DFT results

1. Zn_Hf point defect close to the interface of amorphous HfO$_{2}$ on amorphous InGaZn$_{4}$O$_{7}$, 1.0 Å deep in the a-HfO$_{2}$ layer measured from interface 2, bonded to 7 O: HISS (remark: one site in one model; a metastable level in HSE06; includes a wider rearrangement of the stack; involves a charge at which the stack's own anions bond to each other; not converged with the cell's size; the same calculation in HSE06 missed its lab check) thermodynamic charge-state transition energy (+2/+1) measured from the valence band top of amorphous InGaZn$_{4}$O$_{7}$ 2.27 eV